BaCaMgZn (F-43m), neutral magnesium antisite on the calcium site, 32-atom simulation cell by optB88-vdW → density of states within about 0.4 eV of the Fermi energy 0.825 states/eV per atom
Co3Ni3In2 (Amm2), neutral indium antisite on the nickel site (site 1 of 2), 32-atom simulation cell by DFT (PBEsol) → density of states within about 0.4 eV of the Fermi energy 1.218 states/eV per atom, spin polarization ratio near the Fermi energy -56.03 %, maximum local spin moment 1.396 μ_B
Rh4Ni (C2/m) by PBEsol+SOC → density of states within about 0.4 eV of the Fermi energy 1.477 states/eV per atom, maximum local spin moment 0.442 μ_B, magnitude of the largest atomic orbital magnetic moment 0.034 μ_B
LaPdNi3B (P6/mmm) by DFT (PBEsol) → density of states within about 0.4 eV of the Fermi energy 0.453 states/eV per atom
Cu2Al3 (P-3m1) by LAK → density of states within about 0.4 eV of the Fermi energy 0.221 states/eV per atom
MgNi2In4 (R-3m), Co substituting for Ni, 1 in 8 by DFT (PBEsol) → density of states within about 0.4 eV of the Fermi energy 0.522 states/eV per atom
SrPt2In2 (P21/m), lanthanum on the strontium site, 12.5% La doping by SOGGA11 → density of states within about 0.4 eV of the Fermi energy 0.486 states/eV per atom
NbW3S3Se5 (Pm), arsenic on the sulfur site (site 2 of 3), 1 out of 6 by rev-vdW-DF2 → density of states within about 0.4 eV of the Fermi energy 0.430 states/eV per atom
Si2GeSn (Pmm2), neutral Ge vacancy (next to 4 Si), 32-atom cell by DFT (PBEsol) → density of states within about 0.4 eV of the Fermi energy 0.202 states/eV per atom
BaFeO3 (Pm-3m), rubidium on the barium site, 1 out of 7 by hybrid DFT (HSE06) → density of states within about 0.4 eV of the Fermi energy 0.095 states/eV per atom, spin polarization ratio near the Fermi energy 88.65 %, net μ_spin per cell 27 μ_B, maximum local spin moment 3.660 μ_B
TaWMoP3 (R3), vanadium on the tantalum site, 1 out of 4 by GAM → density of states within about 0.4 eV of the Fermi energy 0.423 states/eV per atom
TaWS2Se2, arsenic on the selenium site (next to 1 Ta and 2 W) in a sheet, 1 out of 12 by DFT (PBEsol) → density of states within about 0.4 eV of the Fermi energy 0.474 states/eV per atom
orthorhombic LaTiO3 (Pnma), Sn substituting for Ti, 1 in 8 by vdW-DF-C09 (remark: doubtful: the cells may be in different spin or electronic states, so their differences needn't come from the stated change) → density of states within about 0.4 eV of the Fermi energy 0.517 states/eV per atom
V7Al (R-3m), gallium on the aluminum site, 1 out of 4 by hybrid DFT (HSE06) → density of states within about 0.4 eV of the Fermi energy 0.828 states/eV per atom
SrLaIr (P21/m) by hybrid DFT (HSE06) → density of states within about 0.4 eV of the Fermi energy 0.428 states/eV per atom
KTlTe5 (Cm), lead on the thallium site, 1 out of 4 by DFT (PBEsol) → density of states within about 0.4 eV of the Fermi energy 0.234 states/eV per atom
MgAu6 (P4/mmm), neutral Au vacancy (12-fold site), 28-atom cell by rev-vdW-DF2 → density of states within about 0.4 eV of the Fermi energy 0.285 states/eV per atom
CoNi7 (Fm-3m) by GAM → density of states within about 0.4 eV of the Fermi energy 1.419 states/eV per atom, spin polarization ratio near the Fermi energy -79.41 %, maximum local spin moment 1.911 μ_B
Hf2InN (R-3m), boron on the nitrogen site, 1 out of 7 by DFT (PBEsol) → density of states within about 0.4 eV of the Fermi energy 0.358 states/eV per atom
RhZn7 (Fm-3m), neutral Zn vacancy (next to 12 Zn), 32-atom cell by r2SCAN+D3(BJ)-ATM → density of states within about 0.4 eV of the Fermi energy 0.341 states/eV per atom
Ti2AlC MAX phase (P63/mmc) by vdW-DF3-opt1 → density of states within about 0.4 eV of the Fermi energy 0.406 states/eV per atom
MgSc4Ir2Cu (R-3m), neutral scandium-site vacancy (next to 1 Cu, 4 Ir, 3 Mg and 6 Sc), 32-atom simulation cell by EV93 → density of states within about 0.4 eV of the Fermi energy 0.687 states/eV per atom
Zr6MnIn2 (P-62m), neutral indium-site vacancy, 27-atom simulation cell by hybrid DFT (HSE06) → density of states within about 0.4 eV of the Fermi energy 0.895 states/eV per atom
MnAu12Ag3 (P4/mmm), neutral silver-site vacancy (site 1 of 2), 32-atom simulation cell by DFT (r2SCAN) → density of states within about 0.4 eV of the Fermi energy 0.315 states/eV per atom, spin polarization ratio near the Fermi energy -7.26 %, net μ_spin per cell 9.341 μ_B, maximum local spin moment 4.486 μ_B
Fe4Co3Ni9 (P-4m2), Pd substituting for Ni (site 3 of 5), 11.1% Pd by DFT (PBEsol) → density of states within about 0.4 eV of the Fermi energy 0.826 states/eV per atom, spin polarization ratio near the Fermi energy -47.94 %, net μ_spin per cell 21.24 μ_B, maximum local spin moment 2.931 μ_B
BaCaMg (C2/m), lanthanum on the calcium site, 1 out of 12 by DFT (r2SCAN) → density of states within about 0.4 eV of the Fermi energy 1.198 states/eV per atom
Hf2Zr2N3 (P-1) by OFR2 → density of states within about 0.4 eV of the Fermi energy 0.374 states/eV per atom
PtPb2 (I4/mcm), bismuth on the lead site, 1 out of 16 by OFR2 → density of states within about 0.4 eV of the Fermi energy 0.483 states/eV per atom
Nb2PtAl3 (P63/mmc) by DFT (r2SCAN) → density of states within about 0.4 eV of the Fermi energy 0.376 states/eV per atom
MoPt9Cu2 (P4/mmm), neutral platinum-site vacancy (site 1 of 4), 48-atom simulation cell by DFT (PBEsol) → density of states within about 0.4 eV of the Fermi energy 0.976 states/eV per atom
zeta-Fe2N-type tungsten semicarbide by r2SCAN+rVV10+SOC → density of states within about 0.4 eV of the Fermi energy 0.465 states/eV per atom
ScTaRuIr (F-43m) by OFR2 → density of states within about 0.4 eV of the Fermi energy 0.844 states/eV per atom